{"compound": "RbCu4TeS2", "space_group": "P4/mmm", "method": "r2SCAN meta-GGA", "net moment [μB per atom]": 0.00}
{"compound": "triclinic Al₃In₃O₁₆Si₅", "space_group": "P1, No. 1", "method": "r²SCANh", "net moment [μB per atom]": 0.00}
{"compound": "hexagonal AsBe₂Na₂P", "space_group": "P-6m2, No. 187", "method": "r2SCAN meta-GGA", "net moment [μB per atom]": 0.00}
{"compound": "tetragonal O₄ScTa", "space_group": "I4₁md, No. 109", "method": "r2SCAN meta-GGA", "net moment [μB per atom]": 0.00}
{"compound": "TaICl6", "space_group": "C2", "method": "rev-vdW-DF2", "net moment [μB per atom]": 0.00}
{"compound": "hexagonal O₁₁SrTa₄", "space_group": "P6₃22, No. 182", "method": "r²SCAN+rVV10", "net moment [μB per atom]": 0.00}
{"compound": "hexagonal CdPtTh", "space_group": "P-62m, No. 189", "method": "r2SCAN meta-GGA", "net moment [μB per atom]": 0.00}
{"compound": "TiCrSi4", "space_group": "F222", "method": "r2SCAN meta-GGA", "net moment [μB per atom]": 0.00}
{"compound": "tetragonal BeCu₂Zn", "space_group": "P4/mmm, No. 123", "method": "DFT (PBE)", "net moment [μB per atom]": 0.00}
{"compound": "cubic FTl", "space_group": "Fm-3m, No. 225", "method": "r²SCAN+rVV10", "net moment [μB per atom]": 0.00}
{"compound": "monoclinic B₂C₃Lu₄O₁₅", "space_group": "C2/c, No. 15", "method": "r2SCAN meta-GGA", "net moment [μB per atom]": 0.00}
{"compound": "double perovskite Ca₂O₆SiTi", "method": "r²SCAN+rVV10", "net moment [μB per atom]": 0.00}